We ran r²SCAN and r²SCAN+rVV10 on C<sub>12</sub>H<sub>14</sub>N<sub>4</sub> [No. 2] and found that its static dielectric constant ε<sub>0</sub> is 4.